Compound & Space group & Case & Method & Remark & Result \\
\hline
Sr2Ge2Se5 & P2_1/c, monoclinic & P incorporated on the Se sublattice (P_{Se}), Wyck. 4e, frac. coords [0.1, 0.09, 0.94] & r²SCAN+rVV10 with HSE06 band edges & - & trap level Et − Ev (1+/1-) 0.95 eV; trap depth Ec − Et (1+/1-) 1.19 eV \\
Cd3SiO5 & P4/nmm & O vacancy, site 2c at 0.25 0.25 0.89 & hybrid DFT (HSE06) & further charges may be stable & trap level Et − Ev (2+/0) 2.04 eV; trap depth Ec − Et (2+/0) 0.48 eV \\
Cu2TiSe3 & C2/m, monoclinic & Nb incorporated on the Ti sublattice (Nb_{Ti}) & r²SCAN with HSE06 band edges & further charges may be stable & trap level Et − Ev (1+/0) 0.52 eV; donor ionization energy (1+/0) 0.32 eV \\
wurtzite GaN & - & pair made of As incorporated on the N sublattice and interstitial N (As_{N}–N_{i}) & hybrid DFT (HSE06) & As_N–N_i(-1) is lower with its parts further apart & acceptor ionization energy (0/1-) 2.77 eV; trap depth Ec − Et (0/1-) 0.43 eV \\
rhombohedral double perovskite Ba2BiSbO6 & - & Sb-on-Bi antisite defect (Sb_{Bi}) & hybrid DFT (HSE06) & - & trap level Et − Ev (2+/0) 1.52 eV; trap depth Ec − Et (2+/0) 1.34 eV; trap level Et − Ev (0/2-) 2.59 eV; trap depth Ec − Et (0/2-) 0.28 eV \\
La3YO6 & R-3, rhombohedral & interstitial O (O_{i}) & hybrid DFT (HSE06) & further charges may be stable & trap level Et − Ev (0/2-) 2.12 eV; trap depth Ec − Et (0/2-) 3.27 eV \\
chalcopyrite CuAlTe2 & - & N incorporated on the Te sublattice (N_{Te}) & r²SCAN+rVV10 with HSE06 band edges & - & acceptor ionization energy (0/1-) 0.06 eV; trap depth Ec − Et (0/1-) 2.21 eV \\
R-Nb2O5 & - & H interstitial (H_{i}) & r²SCAN with HSE06 band edges & further charges may be stable & trap level Et − Ev (1+/1-) 3.54 eV; trap depth Ec − Et (1+/1-) 0.19 eV \\